We ran r2SCAN+U on the neutral O vacancy (VO) in triclinic barium uranium oxide Ba₇U₇O₂₄ in P1 and found that its total magnetic moment change ΔM upon vacancy formation is 0.00 μB.